- β-gallium sesquioxide (C2/m), complex of a C dopant on an O site and a Ti dopant on a Ga site (CO–TiGa), charge 0, spin 1/2, on the Ga site with 6 O at a mean 2.00 Å and the O site with 3 Ga at a mean 1.87 Å, about Cs symmetry, nucleus: Ti with 1 C at 1.91 Å and 5 O at 1.92 to 2.15 Å, part of the defect, 1.91 Å from the atom with the most spin: PBEsol on HSE06 geometries (remark: transition-metal guests' couplings missed their lab check; this charge is never the stable one; the orbital term is left out, and may be large) axial component of the ⁴⁷Ti hyperfine tensor, (A∥ − a_iso)/2 3.02 MHz
- gaseous LaMe2(OH), name: hydroxodimethyllanthanum: binary-encounter-Bethe (BEB) theory on G0W0 levels//ωB97X-D3(BJ) (remark: not checked against measurements) electron-impact total ionization cross section (TICS) at 70 eV 16.2 Å², electron-impact total ionization cross section (TICS) at 100 eV 15.5 Å², electron-impact total ionization cross section (TICS) at 200 eV 12.0 Å², electron-impact total ionization cross section (TICS) at 500 eV 6.93 Å², electron-impact total ionization cross section (TICS) at 1000 eV 4.17 Å²
- C interstitial near the Al₂O₃/4H-SiC(0001) interface, 3.6 Å into the 4H-SiC from interface 2, the C face, (000-1), of 4H-SiC against Al2O3, bonded to 1 C + 3 Si at charge +2, bonded to 1 C + 3 Si at charge -2: DFT-HSE06 (remark: one site in one model; includes a wider rearrangement of the stack; not converged with the cell's size; this method missed its lab check) position of the -1/-2 charge transition level relative to the valence-band maximum of 4H-SiC 2.39 eV, energy of the 4H-SiC CBM above the -1/-2 transition level 0.74 eV, -1/-2 trap level above the valence band edge of amorphous Al₂O₃ 4.92 eV, conduction band minimum of amorphous Al₂O₃ minus the (-1/-2) charge transition level 0.52 eV
- homogeneous gas-phase protolytic reaction between SiBr₄ and HN(CH₃)₂ producing SiBr₃N(CH₃)₂ and HBr: transition-state theory with Eckart tunneling on PW6B95-D3(BJ)//ωB97X-D3(BJ) (remark: the same calculation in ωB97M-V missed its lab check on rates) log₁₀[k∞(100 °C)/(cm³ molec⁻¹ s⁻¹)] -17.9, log₁₀[k∞(200 °C)/(cm³ molec⁻¹ s⁻¹)] -17.3, log₁₀[k∞(300 °C)/(cm³ molec⁻¹ s⁻¹)] -16.8, log₁₀[k∞(400 °C)/(cm³ molec⁻¹ s⁻¹)] -16.5
- perovskite BaTiO3 with 1 Nb for Ti and 1 N for O in 8 formula units, lowest arrangement found, stress-free, space group Cm, pseudocubic axes a ≤ b ≤ c: r²SCAN+rVV10 (remark: not checked against measurements; the cell is polar, so this may be a frozen ferroelectric's response; includes local shifts around the defects) ionic dipole moment per unit volume from formal charges 25.2 μC/cm2
- AlN:S (P63mc, [S] = 3.0×10²¹ cm⁻³, 6.25% of N sites), periodically repeated neutral dopants, lattice constants fixed at the undoped r2SCAN values, no SOC: DFT-r2SCAN (remark: not checked against measurements; one dopant per cell can't show mixed charge states) number of free carriers per dopant atom in the host bands 0.00
- AlN(10-10), with one NH2 on each top Al and one H on each top N, band of the antisymmetric N-H stretch of hydrogen-bonded NH2 bonded to Al (2 modes per cell) at the reacting site after the step N-H* + N-Hf(NH2)3* → (N)2Hf(NH2)2* + NH3 (earlier: HfCl4 binds at N-H and loses Cl as HCl, then NH3 replaces the grafted group's Cl with NH2, releasing HCl (three times)), 0.9 nm² cell: r²SCAN+rVV10 (remark: not checked against measurements; the product may have lower forms) surface-normal component of the infrared intensity per cell 0.3 km/mol
- alpha-aluminum(III) oxide (R3̄c), interstitial Pt atom (Ptᵢ), total magnetization (μB): 0 for q = +2, 1 for q = +1: DD-r²SCAN (remark: such values missed their lab check) luminescence band width at 0 K for capture of an electron by the defect with charge +2 0.59 eV, FWHM at 0 K of the luminescence from hole capture by a centre of charge +1 0.62 eV
- amorphous multicomponent oxide with In, Ga and Zn cations in a mole ratio of 1:4:1, O atom (bonded to 3 Ga and 1 Zn; 2.85 Å from the defect) at an O vacancy holding two H (charge +2; as one H on metal and a hydroxyl; the missing O was bonded to 1 In, 1 Ga and 1 Zn; nearest metals Ga at 2.1 Å, Zn at 2.2 Å, In at 2.7 Å, Ga at 2.8 Å and Zn at 3.1 Å): DFT-r2SCAN (remark: not checked against measurements; a learned potential made the glass; without the cell's charged background, about 0.2 eV higher per unit of positive charge; with the core hole its sign may differ) initial-state O 1s binding energy relative to the average for oxygen in the defect-free film 0.00 eV, initial-state oxygen 1s core-electron binding energy minus that of the same atom without the defect 0.16 eV
- amorphous Ga-Zn-O with Ga:Zn = 1:1, O atom (bonded to 2 Ga and 2 Zn; to 2 Ga and 1 Zn without the defect; 3.77 Å from the defect) at interstitial H (charge +1; as a hydroxyl; nearest metals Ga at 2.4 Å, Ga at 2.5 Å, Ga at 2.6 Å, Zn at 2.9 Å and Zn at 3.1 Å): DFT-r2SCAN (remark: such values missed their lab check; a learned potential made the glass; includes a lasting rearrangement of the glass) C_Q (e²qQ/h) of ¹⁷O 3.54 MHz, electric field gradient asymmetry parameter 0.41
- reaction Hf(CH3O)(MeCp)2(CH3)* → Hf(MeCp)2(CH3)* + CH3O* on Hf/N-terminated HfN(100): harmonic transition-state theory on r²SCAN+rVV10//rev-vdW-DF2 (remark: the same calculation in rev-vdW-DF2 missed its lab check on barriers) base-10 logarithm of the forward reaction rate constant in s⁻¹ at 200 °C 0.7, base-10 logarithm of the forward reaction rate constant in s⁻¹ at 300 °C 2.7, base-10 logarithm of the forward reaction rate constant in s⁻¹ at 400 °C 4.0, log10 kb (s⁻¹ per site, unit coverages) at 300 °C 3.9, log10 of the reactive sticking probability at 300 °C 0.0
- monoclinic hafnium(IV) oxide (P2₁/c), complex of a F dopant on an O site and a La dopant on a Hf site (FO–LaHf), charge -1, spin 1/2, on the O site with 3 Hf at a mean 2.08 Å, about C1 symmetry, nucleus: Hf with 7 O at 2.05 to 2.23 Å, 3.54 Å from the atom with the most spin: DD-PBE0 on HSE06 geometries (remark: hardly checked against measurements for such a metal; this charge is never the stable one; the orbital term is left out, and may be large; the isotropic part lacks core polarization) ¹⁷⁷Hf isotropic hyperfine parameter a_iso 13.1 MHz, ¹⁷⁷Hf anisotropic hyperfine parameter b (A∥ = a + 2b) -0.37 MHz
- a-SiO₂, surface OH number density = 4.1 per nm², etch step (*O)3Si(OH) + HF(g) + HF(g) → (*O)3SiF + HF(g) + H2O(g) (HF replacing OH, with a second HF as the proton's relay), Si site with initial Si–O bond lengths of 1.59, 1.61, 1.64 and 1.65 Å, cell area 1.45 nm²: r²SCAN+rVV10 (remark: not checked against measurements; one patch of a glass that a learned potential made; one site of one small amorphous model; the surface is metastable, as it has a lower form) pre-reaction coadsorption energy of both molecules, negative when bound -1.47 eV, overall reaction energy, separated reactants to separated products -0.16 eV, best-site net reaction energy including product desorption, relative to the separated reactants -0.30 eV, reaction energy from the separated reactants to the adsorbed products, before desorption -0.99 eV, desorption energy of the two gaseous products together 0.83 eV
- HfZrO4 (Pc), La on Hf's site next to W on Hf's site, polar orthorhombic phase, Hf and Zr in alternate (001) planes, charge -2, spin 3/2, about C1 symmetry, nucleus: Zr with 7 O at 2.05 to 2.31 Å, 3.46 Å from the atom with the most spin: PBEsol on HSE06 geometries (remark: not checked against measurements) ⁹¹Zr quadrupole coupling constant CQ -21.4 MHz
- amorphous multicomponent oxide with In, Ga and Zn cations in a mole ratio of 5:1:3, In atom (bonded to 6 O; 3.49 Å from the defect) at an O vacancy holding one H (charge +1; as H on metal; the missing O was bonded to 1 In, 1 Ga and 1 Zn; nearest metals Ga at 1.7 Å, Zn at 1.8 Å, In at 2.3 Å, Zn at 3.4 Å and In at 3.5 Å): DFT-r2SCAN (remark: such values missed their lab check, which had only other elements; a learned potential made the glass) indium-115 quadrupolar coupling C_Q -137 MHz, electric field gradient asymmetry parameter 0.69
- amorphous Ga-Zn oxide (Ga:Zn = 5:1), Zn atom (bonded to 5 O; 3.17 Å from the defect) at an O vacancy holding one H (charge -1; as H on metal; the missing O was bonded to 3 Ga; nearest metals Ga at 1.6 Å, Ga at 2.1 Å, Ga at 2.2 Å, Zn at 3.2 Å and Ga at 3.6 Å): LAK on r²SCAN geometries (remark: such values missed their lab check; a learned potential made the glass; metals trap two of the electrons) ⁶⁷Zn quadrupole coupling C_Q (eQV_zz/h) 27.2 MHz
- Si dangling bond bonded to two Si atoms and one Ge atom near the SiO₂/strained Si₀.₇₅Ge₀.₂₅(110) interface, Si₀.₇₅Ge₀.₂₅ at the in-plane lattice constant of Si, 0.8 Å into the Si0.75Ge0.25 from interface 2, total charge +1, reaction: Si-H → bare Si + H in a nearby bond: HISS (remark: one path at one site in one model; an end point may not be fully relaxed; the products have a lower arrangement; the same calculation in HSE06 missed its lab check) final-state energy vs. neutral passivated site plus a hole at EV of Si₀.₇₅Ge₀.₂₅ 1.77 eV
- GaMe3 adsorbed on bare rutile GeO2(110), 0.93 intact molecules per nm²: r²SCAN+rVV10 (remark: not checked against measurements; depends on the slab's thickness; at best metastable, as a reacted form is lower in r2SCAN+rVV10) adsorption energy, negative when adsorption is favourable -0.99 eV
- elemental silicon (Fd3̄m), Tl_Si at the 60° perfect dislocation, Burgers vector 1/2⟨110⟩, line along ⟨110⟩, glide plane (111), core structure: glide set, with a 5/7 ring and its core atoms paired along the line, one defect per 15.4 Å of line: HSE06 on r²SCAN geometries (remark: the same calculation in r2SCAN missed its lab check) binding energy to the dislocation (positive = attractive) at a Fermi level 0.23 eV above the VBM 1.28 eV, binding energy to the dislocation (positive = attractive) at a Fermi level 0.73 eV above the VBM 1.28 eV
- single Mg atom on free-standing monolayer 1H-MoSe₂ with a V_MoSe3 vacancy complex (one Mo and three neighbouring Se, cut from the upper face), deposited from above, final relaxed position, 77 atoms in the periodic sheet: HSE06+rVV10 on r²SCAN+rVV10 geometries highest occupied molecular orbital (HOMO) energy with respect to the vacuum on the atom's side of the sheet -5.63 eV, bottom empty electronic level, measured from the vacuum level on the side where the atom sits -4.66 eV
- C on Si's site with added F near the interface of SiO2 on the polar faces of 4H-SiC, 3.2 Å into the 4H-SiC from interface 1, the Si face, (0001), of 4H-SiC against SiO2: DFT-r2SCAN (remark: one site in one model; shallow levels aren't counted; includes a wider rearrangement of the stack; its depth differs with its charge) stable charge state q at EF = EV (4H-SiC) 3 e, equilibrium charge state at EF = EC in 4H-SiC -1 e
- (010)-oriented monoclinic ZrO₂ between two (001)-oriented TiN electrodes with O added at an areal density of 5.5 nm⁻², Ti atom (bonded to 1 O at 1.98 Å and 5 N at 2.03 to 2.18 Å; 2.9 Å from the defect's centre; in the electrode's outer plane) at N on O's site (0.7 Å outside the electrode's outer plane) in a stack: LAK ΔSCF on r²SCAN geometries (remark: atoms' shifts narrowly missed their lab check; one small model of the interface; includes a wider rearrangement of the stack; atoms move off their sites) Fermi-level-referenced Ti 2p3/2 binding energy (calibrated with one measured line) 455.79 eV, Ti 2p core-level shift (CLS) referenced to the mean binding energy within the electrode in the absence of the defect 0.87 eV
- thermal ALD of Ni2Al3 on Al-terminated Ni2Al3(10-11) from Ni(iPr-amd)2, then Al(C2H5)3, doses: 10 Pa for 2 s then 100 Pa for 10 s, with 5 s purges, iPr-amd: N,N'-diisopropylacetamidinate: a mean-field microkinetic model on optB88-vdW//rev-vdW-DF2 (worse than guessing on published processes) (remark: this model missed its lab check; the precursor already loosens a ligand as it lands; the model has no sink for the precursor's carbon, so any that stays limits growth; saturation is unsure, as dense layers rebuild the surface; no growth of Ni2Al3, with solid AlN favoured; that may be false, as this functional puts deposition too far uphill) net growth per cycle (GPC) of Al at 100 °C 0.00 atoms/nm², net growth per cycle (GPC) of Ni at 100 °C 0.00 atoms/nm²
- amorphous multicomponent oxide with In, Ga and Zn cations in a mole ratio of 2:1:2, O atom (bonded to 3 In at 2.07 to 2.09 Å), undefected host, quenched structure no. 5: r²SCAN with semicore states (remark: such values missed their lab check; a learned potential made the glass) C_Q (e²qQ/h) of ¹⁷O 3.25 MHz